DFT results

Q: What does PBEsol on rescaled r²SCAN geometries give for a freestanding NW (wire axis ∥ [10-10], D = 0.94 nm) of hexagonal Ru (ruthenium metal) (P6_3/mmc) (24 atoms/cell, 300 K, I ∥ wire axis) (remark: not checked against measurements; functionals differ widely on its moments)?
A: The ballistic-limit conductance (chemical potential shift Δμ = -0.2 eV) is 6.48 G₀, the ballistic-limit conductance (chemical potential shift Δμ = -0.1 eV) is 6.92 G₀, the ballistic-limit conductance (chemical potential shift Δμ = +0.1 eV) is 6.47 G₀ and the ballistic-limit conductance (chemical potential shift Δμ = +0.2 eV) is 5.17 G₀.

Task: estimate the r²SCAN+rVV10 result for t-phase Hf0.5Zr0.5O2 (P42/nmc) with 18.8% Al (cation-site basis) and 4.69% compensating O vacancies (O-site basis) (zero stress, one Hf13Zr13Al6O61 special quasirandom structure (SQS)) (remark: the tetragonal cell is distorted, and is tetragonal only on average).
Answer: effective coordination number around O 3.0 and average bond length of O 2.057 angstrom

Task: estimate the B3LYP-D4/C-PCM result for Si–O scission in SiO2 by F⁻(aq) with NH4⁺(aq) (cluster model: Si(OH)F2-OSiH3) (3 additional explicit water molecules, 1 M preassociated etchant, associative pathway) (remark: this method missed its lab check).
Answer: free energy difference at 25 °C between the two points that fix the ωB97M-V barrier (upper minus lower) 62.2 kJ mol⁻¹

Task: estimate the rev-vdW-DF2//r²SCAN+rVV10 result for bis(ethylcyclopentadienyl)ruthenium adsorbed on a full inhibitor layer of (dimethylamino)trimethylsilane (bound by SiMe3(NMe2) + H* → SiC3H9* + C2H7N; 3.4 per nm²), less one molecule per cell, on (OH + H)/Si(100)-(2×1) (1 OH and 1 H per dimer, all OH on the same side of the row) (slab cell with a surface area of 1.18 nm²) (remark: not checked against measurements).
Answer: non-dissociative adsorption energy (negative if bound) -0.88 eV

Q: What does LAK on r²SCAN+rVV10 geometries give for 2H-WSe2 (space group P63/mmc) with Nb replacing 4.17% of the W atoms (6.7×10²⁰ cm⁻³) (layered bulk, neutral dopants in a periodic supercell, undoped r2SCAN+rVV10 lattice parameters, without SOC) (remark: not checked against measurements)?
A: The Fermi level position below the VBM in a rigid-band model of the undoped host with the same number of holes is 0.300 eV and the D(EF) for rigid bands of the pure host at matched hole density is 5.2e+21 per eV per cm³.

Q: What does HSE06 ΔSCF give for a Si atom (bonded to 4 O at 1.59 to 1.81 Å; 2.5 Å from the defect's centre; 3.0 Å into the amorphous SiO2 from the interface) at a Si dangling bond (backed by three O) (charge +1; 3.4 Å into the amorphous SiO2 from the interface) in a stack of model 4 of the SiO2/Si(001) interface (remark: atoms' shifts narrowly missed their lab check; one small model of the interface; the frozen core made Si's shifts 12% too large in test molecules; includes this model's interface dipole)?
A: The Si 2p binding energy shift with respect to the average in the interior of defect-free silicon is 5.59 eV.

Task: estimate the rev-vdW-DF2 on r²SCAN+rVV10 geometries result for one Ne atom in amorphous phase of ZrO2 (energetically preferred site in one glass model, centered 2.37 Å from the nearest atom of the unperturbed network, closest approach Ne–O at 2.44 Å) (remark: not checked against measurements; a learned potential made the glass).
Answer: energy of solution from the gas phase (negative if energetically favourable) 0.40 eV

Q: What does HISS give for a Cr-for-Ga substitution (CrGa) in β-gallium(III) oxide (C2/m) (Ga site type: 6 × O at mean 2.00 Å, spin polarization 1 μB at q = +2 and 2 μB at q = +1, metastable minimum used for q = +2) (remark: may be a broken-symmetry spin state)?
A: The total mass-weighted distortion ΔQ (+2/+1) is 3.10 amu^½ Å and the largest atomic displacement between the +2 and +1 charge states is 0.21 angstrom.

Q: What does RPBE//r²SCAN+rVV10 give for the reaction Co(NH3)2* + 2 Cl* → Co vacancy + CoCl2(NH3)2(g) at a top Co atom (originally bonded to 5 Cl) on CoCl2(10-14) surface (A = 1.49 nm² per surface cell) (remark: not checked against measurements; another spin state is close in energy)?
A: The energy to desorb the etch product is 0.22 eV.

Task: estimate the LAK on r²SCAN geometries result for an O atom (bonded to 2 In and 1 Zn at 1.98 to 2.21 Å) in non-crystalline In–Ga–Zn oxide with [In]:[Ga]:[Zn] = 3:1:2 (melt-quench model no. 1, without defects) (remark: such values missed their lab check; a learned potential made the glass).
Answer: ¹⁷O quadrupolar coupling constant C_Q 3.44 MHz

Task: estimate the rev-vdW-DF2 result for the elementary step CHCN* + * → CH* + CN* on Co(0001) (remark: this method missed its lab check).
Answer: activation energy from the adsorbed reactant 0.61 eV

Task: estimate the r²SCAN+rVV10 result for HfO2 with the monoclinic P21/c structure, Sc acceptors on 6.25% of the cation sublattice, O-site vacancies (1.56%) providing charge compensation (εxx = εyy = -1% referred to the polar phase's (001) plane, this phase's own lowest-energy orientation, one SQS realization, Hf30Sc2O63) (remark: not checked against measurements).
Answer: smallest pseudocubic lattice constant 4.969 angstrom, intermediate pseudocubic lattice constant 5.172 angstrom and max(apc, bpc, cpc) 5.291 angstrom

Q: What does r²SCAN with semicore states give for an O atom (bonded to 2 In and 1 Ga at 1.84 to 2.21 Å) in melt-quenched amorphous InGaZnO4 (quench rate 270 K/ps) (melt-quench model no. 2, without defects) (remark: such values missed their lab check; a learned potential made the glass)?
A: The ¹⁷O quadrupolar coupling constant C_Q is 3.29 MHz.

Task: estimate the ωB97M-V/SMD//B3LYP-D4 result for Si-H bond oxidation by H2O2 in water (SiGe cluster model Si(GeH3)2(SiH3)-H) (extra explicit H2O: 3, etchant: 1 mol/L, reaction type: multistep oxidation) (remark: this method missed its lab check).
Answer: electronic energy of the reactant complex relative to the isolated reactants -24.7 kJ mol⁻¹, electronic energy of the first transition state (Si–O bond formation with 2 hydrogen transfers) with respect to the isolated reactants 56.5 kJ mol⁻¹, E_elec rel. to isolated reactants (INT, adduct) 54.8 kJ mol⁻¹, electronic energy of the second transition state relative to the separated reactants (H-O forms, Si-H breaks and O-O breaks) 101.1 kJ/mol and electronic energy of the post-reactive complex measured from the reactants at infinite separation -441.1 kJ mol⁻¹

Q: What does r2SCAN give for a substrate-free layer, 0.84 nm thick, parallel to the (001) plane of orthorhombic NiSi (nickel monosilicide) (Pnma) (atomic layers: 12, termination: Si on Ni (both surfaces), as-cut outer layer spacing: 0.59 Å, adsorbate: O (ordered, top surface), coverage: 5.9 atoms/nm²)?
A: The N(EF) per atom of the conductor is 0.359 states/(eV atom).

Task: estimate the PBEsol (partly with r²SCAN force constants) + T-matrix and Boltzmann transport result for a substitutional Sc impurity (ScC) in diamond (carbon) (defect charge -1, concentration 1e20 cm⁻³, carrier-phonon scattering not included) (remark: the same calculation in r2SCAN missed its lab check on dopants that give free carriers; from a small supercell, whose images affect the defect strongly).
Answer: mean phonon-defect scattering rate τ⁻¹ at a frequency of 4 THz 310 ns⁻¹, mean phonon-defect scattering rate τ⁻¹ at a frequency of 6 THz 41 ns⁻¹, mean phonon-defect scattering rate τ⁻¹ at a frequency of 8 THz 34 ns⁻¹, mean phonon-defect scattering rate τ⁻¹ at a frequency of 12 THz 92 ns⁻¹, mean phonon-defect scattering rate τ⁻¹ at a frequency of 16 THz 190 ns⁻¹ and mean phonon-defect scattering rate τ⁻¹ at a frequency of 24 THz 120 ns⁻¹

Q: What does r2SCAN give for the F_O defect in a-Ga-Zn-O (Ga/Zn = 1/5) (O site originally coordinated by Ga (1.87 Å) and three Zn (2.02, 2.03 and 2.12 Å)) (remark: a learned potential made the glass; not checked against measurements; one site in one model; the ion has left its site, so it's more like an interstitial near a neutral vacancy)?
A: The (+1/-1) thermodynamic transition level below the conduction band edge is -0.60 eV.

Q: What does PBEsol on HSE06 geometries give for P on Si's site next to interstitial N in 4H-SiC (P63mc) (4H polytype, charge +1, spin 1/2, on the quasi-cubic site of Si, about C1 symmetry, nucleus: C with 1 P at 1.80 Å and 3 Si at 1.88 to 1.93 Å, 2.72 Å from the atom with the most spin)?
A: The isotropic HFCC for ¹³C is 16.7 MHz, the anisotropic ¹³C HFC A_aniso (A∥ = A_iso + 2A_aniso) is 3.30 MHz and the spin density integrated over the atom's Voronoi cell is 0.030 electrons.

Q: What does r²SCAN+rVV10 give for Al(111) slab, initially bare, with N surface coverage of 14.5 atoms per square nanometre (A = 0.83 nm² per surface cell) (remark: a rebuilt layer, which a real surface needn't reach; this method missed its lab check on level shifts)?
A: The work function (WF) is 3.77 eV and the work function shift with respect to the unmodified surface is -0.42 eV.

Q: What does r²SCAN+rVV10 give for Hf0.5Zr0.5O2 (polar orthorhombic Pca2₁) doped with Y on 6.25% of the cation sublattice and charge-balanced by vacancies on 1.56% of O sites ((001)-oriented film at -1% biaxial strain, single Hf15Zr15Y2O63 special quasirandom structure)?
A: The effective coordination number around O is 3.4 and the average bond length of O is 2.132 angstrom.

Task: estimate the r²SCAN+rVV10//rev-vdW-DF2 result for Mo(CO)2(ads) → Mo(CO)(ads) + CO(ads) on Mo3Si(110) with Si termination (remark: this method puts whole depositions too far uphill).
Answer: surface reaction energy ΔE, each adsorbate in its own cell 0.18 eV

Q: What does PBE0-D3(BJ)//ωB97X-D3(BJ) give for gaseous ZrCp (name: (cyclopentadienyl)zirconium) (remark: the doublet is spin-contaminated, so the true gap may differ much; a ground state's spin is unsure)?
A: The electronic energy of the S = 1/2 state relative to the S = 3/2 state is 0.34 eV.

Q: What does r²SCAN + T-matrix and Boltzmann transport give for a S-for-O substitution (SO) in MgO (magnesia) (neutral charge state, defect density 1×10²⁰ cm⁻³) (remark: this method missed its lab check)?
A: The mean phonon-defect scattering rate τ⁻¹ at a frequency of 2 THz is 0.13 ns⁻¹, the mean phonon-defect scattering rate τ⁻¹ at a frequency of 3 THz is 0.83 ns⁻¹, the mean phonon-defect scattering rate τ⁻¹ at a frequency of 4 THz is 3.6 ns⁻¹, the mean phonon-defect scattering rate τ⁻¹ at a frequency of 6 THz is 57 ns⁻¹, the mean phonon-defect scattering rate τ⁻¹ at a frequency of 8 THz is 200 ns⁻¹ and the mean phonon-defect scattering rate τ⁻¹ at a frequency of 12 THz is 190 ns⁻¹.

Q: What does RPBE//r²SCAN+rVV10 give for the reaction Ge2H6(g) → GeH3* + GeH3* (dissociative adsorption; GeH3 goes to the Si atom and GeH3 to the Ge atom) at the two atoms of one dimer (bare Si and bare Ge) on otherwise H-covered Si(001) with a (2×1) reconstruction (lateral cell area of 2.36 nm²) (remark: not checked against measurements; other bonds change too; the product isn't quite the equation's)?
A: The E(product) − E(separated reactants) is -0.28 eV.